DFT results

Calculations on a Zn atom (neighbours O at 2.00, 2.03, 2.05 and 2.23 Å; H at 1.79 Å; nearest metal In at 2.93 Å; 1.79 Å from the defect) at interstitial H (charge -1; as H on metal; nearest metals Zn at 1.8 Å, In at 1.9 Å, Zn at 2.5 Å, In at 3.4 Å and Zn at 3.5 Å) in a-InGaZnO4 (cooling rate 3 K/ps) with LAK ΔSCF on r²SCAN geometries (remark: not checked against measurements; a learned potential made the glass; usually not the lowest form at this charge; includes a lasting rearrangement of the glass; without the cell's charged background, about 0.2 eV higher per unit of positive charge) yield a core-level Zn 2p binding-energy shift (relative to its element's mean in the defect-free film) of 0.08 eV.